With LDA, we obtain for ordered FeNi₂Ge₀.₅Si₀.₅ in P4/mmm, no. 123 a D(E) averaged from about 0.2 eV below to about 0.2 eV above EF of 1.192 states/eV per atom, a spin polarization near EF of -58.31 % and a max. atomic spin moment ms of 2.087 μB.